Crystal  System  Theory  Remark  Result
gaseous ScCl2(NiPr2)  name: dichloro(diisopropylamido)scandium  ωB97M-V//ωB97X-D3(BJ)  -  change in the cation's energy on relaxing from the neutral's geometry -0.47 eV; change in the anion's energy on relaxing from the neutral's geometry -0.86 eV
first transition state in the aqueous cleavage of the Sn-O bond of Sn(OH)3-OSn(OH)2CH3 (a cluster model of a tin-oxo resist) by HF with H3O⁺  3 further explicit waters, etchant at 1 mol/L, its parts already together, a path on which the metal first binds the new group; at this point: Sn-F forms and H transfer  ωB97M-V/SMD//B3LYP-D4  -  Sn-O Wiberg bond order (bond to the leaving group) 0.36; intrinsic atomic orbital charge on the central Sn 1.98 e; intrinsic atomic orbital charge on the leaving O -0.83 e; Sn-F Wiberg bond order (forming bond) 0.04
Si3N4/Al0.25Ga0.75N (polar faces)  N atom (bonded to 2 Si at 1.60 to 1.64 Å with an angle of 131°; 1.8 Å from the defect's centre; 3.7 Å into the amorphous Si3N4 from the interface at the N face (000-1) of Al0.25Ga0.75N) at an N vacancy (charge -1; 2.3 Å into the amorphous Si3N4 from the interface at the N face (000-1) of Al0.25Ga0.75N) in a stack  HSE06 ΔSCF  atoms' shifts narrowly missed their lab check; one small model of the interface; includes a wider rearrangement of the stack; a bond of the stack has broken; a lower structure may be missing  core-level N 1s binding-energy shift (relative to the same atom without the defect) -1.42 eV
zincblende Al0.67Sc0.33N with 4.17% of the anion sites occupied by P  fully relaxed, single Al32Sc16P2N46 SQS  PBEsol  not checked against measurements  lattice constant a 4.575 Å